Simulation summary

## ligand-exchange pathway from Al(C2H5)3 + Al(CH3)3 to Al(C2H5)2(CH3) + Al(C2H5)(CH3)2 in the gas phase
ωB97M-V//ωB97X-D3(BJ) results
remark: not checked against measurements
reaction enthalpy at 298 K: -0.4 kJ/mol
Gibbs energy of reaction at 100 °C and 1 bar: -8.7 kJ/mol
Gibbs energy of reaction at 200 °C and 1 bar: -11.1 kJ/mol
Gibbs energy of reaction at 300 °C and 1 bar: -13.5 kJ/mol
Gibbs energy of reaction at 400 °C and 1 bar: -15.9 kJ/mol

## gas-phase reaction Al(C2H5)2(MeCp) → Al(C2H5)(MeCp)(CH2) + CH3
r²SCAN+rVV10//PBE0-D3(BJ) results
remark: not checked against measurements
reaction enthalpy at 298 K: 311.6 kJ/mol

## gas-phase reaction IrCp(CO)2 + NH3 → Ir(NH2)(CO)2 + CpH
r²SCAN-D4//PBE0-D3(BJ) results
remark: not checked against measurements
reaction enthalpy at 298 K: 139.1 kJ/mol

## gas-phase reaction SiF2 → SiF + F
rev-vdW-DF2//PBE0-D3(BJ) results
reaction enthalpy at 298 K: 655.9 kJ/mol

## reaction of MoOF4 with N2H4 to form MoO(NH2NH)F3 and HF in the gas phase
CCSD(T)//ωB97X-D3(BJ) results
remark: the same calculation in ωB97M-V missed its lab check on transition metals' reaction enthalpies
reaction enthalpy at 298 K: -21.9 kJ/mol

## ligand-exchange pathway from Si(OCH3)4 + BH3 to SiH(OCH3)3 + BH2OCH3 in the gas phase
PBE0-D3(BJ)//ωB97X-D3(BJ) results
remark: not checked against measurements
reaction enthalpy at 298 K: -39.9 kJ/mol

## gas-phase reaction cyclo[CH(CH2CH3)CH2CH2CH2CH2] → cyclo[C(CH2CH3)CH2CH2CH2CH] + H2
ωB97M(2)//PBE0-D3(BJ) results
remark: not checked against measurements
reaction enthalpy at 298 K: 108.5 kJ/mol

## TaCl5 + SiCl3 → TaCl4 + SiCl4 (abstraction, gas phase)
r²SCAN-D4//ωB97X-D3(BJ) results
remark: the same calculation in ωB97M-V missed its lab check on transition metals' reaction enthalpies; strong spin-orbit coupling is left out
reaction enthalpy at 298 K: -79.0 kJ/mol

## reaction of WF6 with HCOOH to form W(HCOO)F5 and HF in the gas phase
ωB97M-V//ωB97X-D3(BJ) results
remark: this method missed its lab check on transition metals' reaction enthalpies
reaction enthalpy at 298 K: 50.7 kJ/mol
Gibbs energy of reaction at 100 °C and 1 bar: 49.6 kJ/mol
Gibbs energy of reaction at 200 °C and 1 bar: 49.9 kJ/mol
Gibbs energy of reaction at 300 °C and 1 bar: 50.1 kJ/mol
Gibbs energy of reaction at 400 °C and 1 bar: 50.3 kJ/mol

## gas-phase reaction Si(tBu)(OMe)3 → SiH(OMe)3 + Me2C=CH2
ωB97M(2)//PBE0-D3(BJ) results
remark: not checked against measurements
reaction enthalpy at 298 K: 111.7 kJ/mol

## gas-phase reaction Hf(N(CH3)2)4 → Hf(N(CH3)2)3 + N(CH3)2
optB88-vdW//PBE0-D3(BJ) results
remark: not checked against measurements
reaction enthalpy at 298 K: 375.5 kJ/mol

## gas-phase reaction Hf(vinyl)(OMe)3 → HfH(OMe)3 + C2H2
CCSD(T)//PBE0-D3(BJ) results
remark: not checked against measurements
reaction enthalpy at 298 K: 172.6 kJ/mol